MgInAlO4 (magnesium indium aluminum oxide) (#160), (11-20) face, 6.6 Å thick film
functional: PBEsol
calculated band gap: 1.91 eV

Ge3STe2 (#8), (010) face, 8.1 Å thick film
functional: HSE06
calculated band gap: 1.14 eV

NbMoReS6 (niobium molybdenum rhenium sulfide) (#8), 2D sheet, 3-layer
functional: PBE0
calculated band gap: 1.77 eV

InS (indium sulfide) (#187), 2D sheet, 4-layer
functional: PBE0@PBE
calculated band gap: 2.36 eV
experiment: bulk InS (β, orthorhombic, Pnnm): band gap 2.07 eV (indirect)

InGaAlSb3 (indium gallium aluminum antimonide) (#8), (010) face, 13.3 Å thick film
functional: PBE+D3
calculated band gap: 0.70 eV

BaSrTi2O6 (barium strontium titanium oxide) (#123)
functional: HSE06
calculated band gap: 3.17 eV
experiment: Ba0.5Sr0.5TiO3 (alloy, Pm-3m): optical gap 3.05 eV (film, spin-coated at 5500 rpm on Si, annealed at 850 C, Tauc plot from reflectance)

Co2Cu intermetallic (#10), (001) face, 6.1 Å thick film
functional: PBE
calculated band gap: 0.00 eV

β-Si3N4 (#176)
functional: LAK
calculated band gap: 5.41 eV
experiment: Si3N4 (amorphous): band gap 5.0 eV (298 K)

Cu3Au-type NaPb3, (111) face, 8.4 Å thick film
functional: PBEsol
calculated band gap: 0.00 eV
experiment: bulk NaPb3 (cubic, Pm-3m): band gap 0 eV (a metal, no gap)

SnSiO4 (#65)
functional: PBEsol
calculated band gap: 2.07 eV

1T-HfSe2 (P-3m1), sheet, 2 layers
functional: PBE0@PBE
calculated band gap: 1.86 eV
experiment: bulk HfSe2 (P-3m1): band gap 1.13 eV

HfZrNbN3 (hafnium zirconium niobium nitride) (#44), (010) face, 6.7 Å thick film
functional: PBE
calculated band gap: 0.00 eV

BiSbTe3 (P21/m), sheet, 2 layers
functional: r2SCAN+rVV10
calculated band gap: 0.62 eV

BaSrSi4 (barium strontium silicide) (#119), (100) face, 9.0 Å thick film
functional: LDA
calculated band gap: 0.00 eV

NbSiC2 (#160), (11-20) face, 6.4 Å thick film
functional: PBEsol
remark: doubtful: the gap is so narrow that the bands may be crossed or inverted
calculated band gap: 0.05 eV

Au2InGa2 intermetallic (#194), (0001) face, 19.7 Å thick film
functional: LDA
calculated band gap: 0.00 eV